First-principles data

HSE06+D3(BJ) gives an O dangling bond (backed by one Al and one H) with F in place of the O near the interface of amorphous Al2O3 on monolayer WSe2 (depth in a-Al2O3 = 0.8 Å, relative to interface 2) (remark: one site in one model; includes a wider rearrangement of the stack; its depth differs with its charge; not checked against measurements) a passivation reaction energy (negative if exothermic) exchanging atoms with F2 molecules and O2 molecules (Fermi level at mid-gap of monolayer WSe2) of -1.92 eV.